We ran HSE06 hybrid DFT on Pb2Pt [No. 225] (on the lattice of PtIn2) and found that its theoretical bandgap energy is 0.0 eV. We ran HSE06 hybrid DFT on Au2Ti [No. 139] (+1.2% biaxial strain in the (100) plane) and found that its theoretical bandgap energy is 0.0 eV. When 4H-Ag [No. 194] (-2% biaxial strain in the (0001) plane) is calculated with MN12-SX, the theoretical bandgap energy is 0.0 eV. When unstrained Ag (Fm-3m) is measured, the band gap is 0 eV (a metal, no gap). We ran r2SCANh on SnZnCu2S3Se [No. 1] (+2% uniaxial strain along [010]) and found that its theoretical bandgap energy is 1.0 eV. We ran GGA-PBEsol on In5IrLa [No. 123] and found that its theoretical bandgap energy is 0.0 eV. We ran GW (G0W0 from r2SCAN) on Al2Se2S [Cm] and found that its theoretical bandgap energy is 3.5 eV. When NbHfO4 [No. 119] (at 8 GPa) is calculated with SCAN, the theoretical bandgap energy is 0.0 eV. When TaLiNaCsS4 [No. 82] (at 3 GPa) is calculated with SCAN0, the theoretical bandgap energy is 4.5 eV. We ran HSE06+D3(BJ) on PtHf4S6Se4 [No. 156] and found that its theoretical bandgap energy is 1.0 eV. When RuPtRhAl3 [Amm2] is calculated with HSE06 hybrid DFT, the theoretical bandgap energy is 0.0 eV. We ran vdW-DF-cx on Sn2SrBaN4 [No. 82] (+0.5% uniaxial strain along [110]) and found that its theoretical bandgap energy is 1.2 eV. We ran HSE06 hybrid DFT on NbTa5N6 [No. 44] and found that its theoretical bandgap energy is 0.0 eV. We ran r2SCAN meta-GGA on Ga4N3As [P3m1] (+3% uniaxial strain along [1-100]) and found that its theoretical bandgap energy is 0.0 eV. When CdZnO2 [R3m] is calculated with HSE06 hybrid DFT, the theoretical bandgap energy is 1.2 eV. When ordered Ba0.5Sr0.5Al2 [No. 44] is calculated with HSE06 hybrid DFT, the theoretical bandgap energy is 0.0 eV. We ran vdW-DF-cx on tetragonal BaO2 [I4/mmm] and found that its theoretical bandgap energy is 2.1 eV. We ran HSE06 hybrid DFT on SrAgF4 [I4/mcm] (on the lattice of CaAgF4) and found that its theoretical bandgap energy is 0.0 eV. When TiSe [No. 187] (on the lattice of TiS) is calculated with GGA-PBEsol, the theoretical bandgap energy is 0.0 eV. When K2CuIrH6 [P-3m1] (+0.5% biaxial strain in the (0001) plane) is calculated with DD-r2SCANH, the theoretical bandgap energy is 4.5 eV. When ilmenite-type TiZnO3 is calculated with HSE06 hybrid DFT, the theoretical bandgap energy is 4.8 eV. Experimentally, it has a band gap of 3.1 eV. When Be2LiNaSb2 [No. 164] (+2.4% uniaxial strain along [11-20]) is calculated with HSE06 hybrid DFT, the theoretical bandgap energy is 1.3 eV. We ran r2SCAN+SOC on LiMoOsAl [F-43m] and found that its theoretical bandgap energy is 0.0 eV. We ran r2SCAN meta-GGA on MoTaTi2Si4 [No. 25] and found that its theoretical bandgap energy is 0.0 eV. We ran evGW@r2SCAN on AlMgIrTi [No. 216] (on the lattice of TiIrZnAl) and found that its theoretical bandgap energy is 1.5 eV.